According to hybrid DFT (HSE06), a V_N–H pair near the Si3N4/GaN heterointerface on the polar faces (a-Si3N4/GaN(0001) Ga-face, interface 1, 5.1 Å into the a-Si3N4) (remark: one site in one model; includes a wider rearrangement of the stack; the passivant doesn't stay bonded at the defect; its rebonding leaves an atom further out short of a bond; its depth differs with its charge; not checked against measurements) has an E_pass (vs. H2 molecules, E_F at GaN midgap, exothermic if negative) of -1.49 eV.

According to harmonic transition-state theory on r2SCAN+rVV10//rev-vdW-DF2, the elementary step TaCl5* → TaCl4* + Cl* on the Cl-precovered (7.9 per nm²) Si-terminated TaSi2(10-12) surface (in-plane cell area 1.53 nm²) (remark: the same calculation in rev-vdW-DF2 missed its lab check on clean surfaces' barriers; the surface itself rearranges; the layer rearranges into a lower form than its reference; the layer has a lower arrangement that the search missed; the saddle has no imaginary mode on a rigid slab; counts from the reactant's rearranged layer; the top may be too high, as its layer is in a higher form than the reactant's; may include a further rebuilding of the surface; may be too fast, as any rise to the separated fragments isn't counted) has a log10 of the rate constant of the forward reaction in s⁻¹ at 200 °C of -8.8, a log10 of the rate constant of the forward reaction in s⁻¹ at 300 °C of -5.2 and a log10 of the rate constant of the forward reaction in s⁻¹ at 400 °C of -2.7.

At the r2SCAN ΔSCF on HSE06 geometries level, a Si atom (bonded to 4 N at 1.68 to 1.89 Å; 3.3 Å from the defect's centre; 5.0 Å into the amorphous Si3N4 from the interface at the N face (000-1) of Al0.25Ga0.75N) at an N vacancy (charge +3; 3.7 Å into the amorphous Si3N4 from the interface at the N face (000-1) of Al0.25Ga0.75N) in a stack of Si3N4 on the polar faces of Al0.25Ga0.75N (remark: atoms' shifts narrowly missed their lab check; one small model of the interface; includes a wider rearrangement of the stack; atoms move off their sites; a bond of the stack has broken; the frozen core made Si's shifts 12% too large in test molecules) shows a Si 2p core-level shift with respect to the mean binding energy in the interior of a-Si3N4 without the defect of 1.73 eV.

At the hybrid DFT (HSE06) level, silver on the magnesium site (AgMg) in ordered Mg0.5Zn0.5O [Pmc21] (ordered alloy) shows a highest stable charge state of 1 e and a minimum stable charge state of -1 e.

At the HSE06-D3(BJ)//r2SCAN+rVV10 level, a neutral Ga atom on Ge's site in Ge(110):H (A = 1.36 nm² per surface cell) (remark: r2SCAN+rVV10 missed its lab check) shows an E(top layer) − E(layer 6) of 0.32 eV, a segregation energy from the sixth atomic layer to the second atomic layer, negative if favourable of 0.10 eV, a segregation energy from the sixth atomic layer to the third atomic layer, negative if favourable of 0.04 eV, a segregation energy from the sixth to the fourth atomic layer, negative if favourable of 0.00 eV and a ΔE_seg (6th layer → top layer, H from the top-layer site lost as ½ H2(g)), negative when favorable of -0.07 eV.

At the level of a mean-field microkinetic model on optB88-vdW//rev-vdW-DF2 (worse than guessing on published processes), an ALD cycle of MoCp2Cl2 then HCHO depositing Mo thermally on Mo(110) (doses: 10 Pa for 2 s then 100 Pa for 10 s, with 5 s purges) (remark: this model missed its lab check; the precursor already loosens a ligand as it lands; the model has no sink for the precursor's carbon, so any that stays limits growth; saturation is unsure, as dense layers rebuild the surface; no growth of Mo, with solid C favoured; that may be false, as this functional puts deposition too far uphill) shows a net Mo growth per cycle at 100 °C of 0.00 atoms/nm² and a net Mo growth per cycle at 200 °C of 0.00 atoms/nm².

At the DFT (r2SCAN) level, Pd at the Σ11 (332)[1-10] symmetric tilt grain boundary in fcc Cu (substituting for Cu 1.4 Å from the boundary plane, one solute atom per 1.20 nm²) (remark: this method missed its lab check) shows an E_seg relative to a substitutional site in bulk Cu (negative if bound) of -0.02 eV.

At the non-spin-polarized r2SCAN+rVV10//rev-vdW-DF2 in VASP level, the ligand-dissociation step Al(acac)(CH3)* → Al(acac)* + CH3* over Pt(111) (acac: acetylacetonate) (remark: the same calculation in rev-vdW-DF2 missed its lab check; these minima needn't be the lowest) shows a forward activation energy from the local minimum immediately preceding the transition state of 0.141 eV and a barrier of the reverse reaction from the nearest minimum on the product side of the transition state of 0.371 eV.

According to r2SCAN+rVV10, antipolar o-Hf0.5Zr0.5O2 (Pbca) with 12.5% Al cation substitution compensated by 3.12% vacancies on the O sublattice (epitaxially strained to the (001) plane of the polar phase at 0% biaxial strain, in its own lowest-energy orientation, single Hf14Zr14Al4O62 SQS) has a mean net Bader charge of Al of 2.59 e, a mean net Bader charge of Hf of 2.72 e, a mean net Bader charge of Zr of 2.68 e and a mean net Bader charge of O of -1.39 e.

According to harmonic transition-state theory on rev-vdW-DF2, the elementary step CHCCHC* → CCHCC* + H* on the Al/Cu-terminated θ-CuAl2(101) surface (remark: this method missed its lab check on barriers) has a log10 of the rate constant of the forward reaction in s⁻¹ at 200 °C of -2.5, a log10 of the rate constant of the forward reaction in s⁻¹ at 300 °C of 0.3, a log10 of the rate constant of the forward reaction in s⁻¹ at 400 °C of 2.3 and a base-10 logarithm of the per-site reverse rate constant in s⁻¹ at 300 °C and unit coverages of 3.7.

At the hybrid DFT (HSE06) level, a pair made of gallium on the hafnium site and yttrium on the zirconium site (GaHf–YZr) in ordered Hf0.5Zr0.5O2 [Pc] (polar orthorhombic phase, Hf and Zr in alternate (001) planes, charge -1, spin 1/2, about C1 symmetry, nucleus: Y with 8 O at 2.13 to 3.05 Å, part of the defect, 2.42 Å from the atom with the most spin) (remark: this charge is never the stable one) shows a Voronoi spin population of the atom of -0.003 electrons, a p-orbital spin population in the atom's PAW sphere of -0.001 electrons and a d-projected spin magnetization within the atom's PAW sphere of -0.004 electrons.

At the r2SCAN on HSE06 geometries level, a pair made of phosphorus on the silicon site and sulfur on the oxygen site (PSi–SO) in low quartz (SiO2) (0 charge state, S = 1/2, symmetry close to C1) (remark: this charge is never the stable one) shows an integrated spin density summed over all O sites of 0.24 electrons, an integrated spin density summed over all P sites of 0.41 electrons, an integrated spin density summed over all S sites of 0.34 electrons and an integrated spin density summed over all Si sites of 0.02 electrons.

According to LAK on r2SCAN geometries, an In atom (bonded to 5 O; 3.83 Å from the defect) at interstitial H (charge -1; as a hydroxyl; nearest metals Zn at 2.4 Å, In at 2.7 Å, In at 2.8 Å, In at 2.8 Å and Ga at 3.4 Å) in amorphous indium gallium zinc oxide with an atomic ratio of In:Ga:Zn = 4:2:3 (remark: such values missed their lab check, which had only other elements; a learned potential made the glass; it may ionize in a larger cell; metals trap two of the electrons, and in HSE06 such forms are almost never as stable as charge +1; includes a lasting rearrangement of the glass) has a quadrupole coupling constant C_Q of ¹¹⁵In of 167 MHz.

According to PBE0-D3(BJ)//ωB97X-D3(BJ), the reactant complex of the gas-phase ligand exchange Ni(acac)2 + AlH(CH3)2 → NiH(acac) + Al(acac)(CH3)2 (triplet; acac: acetylacetonate) (remark: not checked against measurements; a ground state's spin is unsure) has a ΔH(298 K) relative to separated reactants of -113.8 kJ mol⁻¹.

At the DFT (r2SCAN) level, an H atom (of a hydroxyl; nearest O at 0.970 and 2.05 Å; its O has Ga at 1.87 Å (which has 4 O), Zn at 2.02 Å (4 O)) at interstitial H (charge +1; as a hydroxyl; nearest metals Ga at 2.5 Å, Zn at 2.5 Å, Zn at 2.6 Å, In at 2.8 Å and Ga at 3.0 Å) in amorphous indium gallium zinc oxide with an atomic ratio of In:Ga:Zn = 1:2:1 (remark: such values missed their lab check, which had only other elements; a learned potential made the glass) shows a C_Q(²H) of 0.278 MHz and a quadrupolar asymmetry parameter η_Q of 0.06.

According to rev-vdW-DF2, the SiH3SiHSiH3–H bond-breaking step Si3H8* → SiH3SiHSiH3* + H* on Si-terminated NiSi2(111) with 5.2 CH2CHCH2 nm⁻² preadsorbed (in-plane cell area 1.15 nm²) (remark: the layer has a lower arrangement that the search missed; the surface itself rearranges; the layer rearranges into a lower form than its reference; the search may have missed a lower arrangement of the layer; the barrier may be too low, as DFT didn't follow the whole path) has a Si-H separation at the saddle point for the dissociating bond of 2.46 angstrom, an absolute value of the transition-state imaginary frequency, frozen slab of 47 1/cm, a total net Bader charge of the adsorbed species in the TS geometry of -0.64 e and a zero-point energy correction to the forward activation energy of -0.07 eV.

According to harmonic transition-state theory on r2SCAN+rVV10//rev-vdW-DF2, the reaction Hf(N(CH3)2)2CpN* + H* → Hf(N(CH3)2)CpN* + HN(CH3)2* on Hf/N-terminated HfN(100) (remark: the same calculation in rev-vdW-DF2 missed its lab check on barriers; a much lower path may exist) has a 200 °C forward rate constant per site at unit coverages, log10(k/s⁻¹) of -10.5, a 300 °C forward rate constant per site at unit coverages, log10(k/s⁻¹) of -6.3, a 400 °C forward rate constant per site at unit coverages, log10(k/s⁻¹) of -3.4 and a base-10 logarithm of the per-site reverse rate constant in s⁻¹ at 300 °C and unit coverages of -1.7.

At the LAK on r2SCAN geometries level, an O atom (bonded to 2 In and 2 Zn at 1.92 to 2.52 Å) in amorphous In-Ga-Zn oxide (In:Ga:Zn = 5:1:6) (defect-free, quenched sample 7) (remark: such values missed their lab check; a learned potential made the glass) shows a ¹⁷O quadrupole coupling constant (C_Q) of 3.30 MHz.

According to LAK ΔSCF on r2SCAN geometries, a Zn atom (neighbours O at 1.97, 1.99 and 2.06 Å; H at 1.63 Å; nearest metal Zn at 2.81 Å; 1.63 Å from the defect) at interstitial H (charge -1; as H on metal; nearest metals Zn at 1.6 Å, Zn at 1.7 Å, Zn at 2.8 Å, Zn at 2.8 Å and Ga at 3.0 Å) in amorphous indium gallium zinc oxide with an atomic ratio of In:Ga:Zn = 2:1:3 (remark: not checked against measurements; a learned potential made the glass; usually not the lowest form at this charge; without the cell's charged background, about 0.2 eV higher per unit of positive charge) has a Zn 2p binding energy relative to the average for zinc in the defect-free film of 0.18 eV.

According to DFT (r2SCAN), nickel on the ruthenium site (NiRu) in Ru2Al3 [I4/mmm] (remark: not checked against measurements) has a heat of solution of nickel (references: bulk Ni and bulk Ru) of 0.42 eV.

According to r2SCAN+rVV10, the reaction Si-N + CH3OH → Si-OCH3 + H-N of one molecule with one Si-N bond in glassy Si2N2O (one representative bond, length 1.75 Å, reacting Si center with 1 O and 3 N neighbors, departing N with 3 Si at 87° and 134° relative to the bond) (remark: this method missed its lab check on reaction energies; a learned potential made the glass; other bonds change too; the attacked bond doesn't fully break) has a ΔE_rxn (vs. free molecule + empty glass, negative = favourable) of 1.77 eV.

According to ωB97M-V without VV10//ωB97X-D3(BJ), gaseous GeMe3(dmp) (name: (3-dimethylaminopropyl)trimethylgermane) has a dipole moment of 0.68 D.

According to RPBE//rev-vdW-DF2, the CoCl2 adsorbate on the CoSi(100) slab with mixed Co–Si termination and a pre-existing Co adlayer of 20.5 atoms/nm² (in-plane cell area 1.17 nm²) (remark: the same calculation in rev-vdW-DF2 missed its lab check on clean surfaces; it may split as it lands) has an adsorption energy ΔE_ads (exothermic negative) of -2.88 eV and a weakening of adsorption relative to the clean surface (positive if weaker) of -0.27 eV.

According to RPBE, a single Al adatom at a close-packed step on the Ni(100) surface has a minimum Ni distance at the step's foot of 2.41 angstrom, a q_Bader at the step foot of 1.19 e and a magnitude of the Hirshfeld spin moment at the step's foot of 0.07 μB.

According to r2SCAN+rVV10, CO on hydroxylated SrO-terminated tetragonal SrTiO3(001) with 3.3 μ2-OH (Sr–OH–Sr) and 3.3 lattice OH per nm² (molecular adsorption, coverage 0.83 nm⁻²) (remark: the real surface's reconstruction is left out; the surface is metastable, as it has a lower form; a bond of the surface opens) has an adsorbate charge state from Bader charge analysis (net charge, electron gain negative) of -0.26 e and a shift in the local vacuum level above the surface upon adsorption of 0.72 eV.

At the r2SCAN+rVV10 level, a lone carbon adatom on a hexagonal BN monolayer (remark: not checked against measurements; the adatom is metastable, as it's lower once it enters or rearranges the surface) shows an E_ads (vs. isolated atom, negative = bound) of -1.069 eV.

According to r2SCAN ΔSCF on HSE06 geometries, a Ga atom (bonded to 3 O at 1.77 to 1.86 Å and 1 N at 2.10 Å; bonded to the added N; 4.2 Å into the amorphous InGaZnO4 from the interface) at an O vacancy with added N (charge +5; 3.5 Å into the amorphous InGaZnO4 from the interface) in a stack of amorphous InGaZnO4 with an amorphous Al2O3 overlayer (remark: atoms' shifts narrowly missed their lab check; one small model of the interface; includes a wider rearrangement of the stack; an unsure alignment; atoms move off their sites; the defect has rebonded away from its first site; a final state kept from drawing electrons into an empty level) has a XPS binding-energy shift of Ga 2p from the same atom's defect-free value of 1.07 eV.

According to rev-vdW-DF2, the band of the antisymmetric W-O stretch of O bonded to Si and three W (the higher in wavenumber of 2 such; one mode per cell) at the reacting site after the step SiMe3(NMe2) → SiMe3* + NMe2* on W(110) bearing 0.5 ML O at threefold hollow sites in a (2×1) arrangement (in-plane cell area of 1.1 nm²) (remark: not checked against measurements; the product may have lower forms) has an infrared intensity I_⊥ (per cell, field perpendicular to the surface plane) of 0.4 km/mol.

At the DFT (PBEsol) level, Al-terminated θ-CuAl2(001)/Ta-terminated TaN(0001) (WC type) coincidence interface with Co on the Cu site (1 solute per 1.08 nm², 3:15 surface unit cell match, twist angle 15°, TaN strain 0.1% and -3.7%) (remark: the same calculation in r2SCAN missed its lab check; an idealized interface, with no sites tried inside the TaN; the conductor would break within itself first; the fracture surfaces are metastable) shows a solute-induced change in the work of separation per solute atom in the Rice-Wang model, solute on the CuAl2 side after fracture (negative = embrittling) of 0.16 eV.

At the DFT (r2SCAN) level, Bi substituting for Ta in amorphous Ru37Ta37N26 (sample mean, one value per site) (remark: a learned potential made the glass) shows a Bi Bader charge of 0.19 e, a QTAIM atomic volume of Bi of 22.6 Å³, a magnetic moment on Bi of 0 μB and a nearest-neighbor distance of Bi of 2.54 angstrom.

At the HSE06+D3(BJ) level, interstitial H near the interface of amorphous Al2O3 on SnO(001) (0.0 Å into the SnO from interface 1, bonded to 1 O at charge +1, bonded to 1 Sn at charge -1, Fermi level at the VBM of SnO, against H2 molecules) (remark: one site in one model; not checked against measurements) shows a defect formation energy in charge state -1 of 1.16 eV.

At the PBE0-D3(BJ)/SMD//B3LYP-D4 level, Si–Ge oxidation by H2O2(aq) in SiGe modeled as the Si(OH)2F-GeH3 cluster (stepwise oxidative pathway, 1 M etchant, 3 added explicit waters) (remark: this method missed its lab check; the change with temperature is unreliable; ωB97M-V's barriers for Ge and SiGe are far above those from measured etch rates) shows a lg(k/s⁻¹) per bond from Eyring theory at 80 °C and c(etchant) = 1 mol/L of 1.0.